Calculated properties

Within G₀W₀@HSE06, scheelite-type zirconium germanate (start: HSE06) is found to have a minimum direct G0W0 band gap (HSE06 starting point) of 6.96 eV and an excess of the smallest direct quasiparticle bandgap over the fundamental one in one-shot GW from HSE06 of 0.16 eV.